Simulation summary

| crystal | space group | method | result |
|---|---|---|---|
| orthorhombic Ir3Zn5 | Cmmm, No. 65 | DFT-r2SCAN | Re ε_r at 633 nm wavelength -0.68; ε_2 at 633 nm 20 |
| orthorhombic LaNi6Zn6 | Immm, No. 71 | DFT-r2SCAN | average Bader volume of La 19.3 Å3; average Bader volume of Ni 13.0 Å3; average Bader volume of Zn 13.1 Å3 |
| TiV4Ru5 | P4/mmm | DFT-r2SCAN | σ_abs/V for a small spherical nanoparticle in water at λ = 400–700 nm 6.8 μm²/μm³; σ_abs/V for a small spherical nanoparticle in water at λ = 700–1350 nm 4.2 μm²/μm³ |
| tetragonal HfRu2Zn | P4/mmm, No. 123 | DFT-r2SCAN | ε_2^inter(0.5 eV) 65; ε_2^inter(0.75 eV) 32; ε_2^inter(1 eV) 13; ε_2^inter(1.25 eV) 10; ε_2^inter(1.5 eV) 12; ε_2^inter(2 eV) 12 |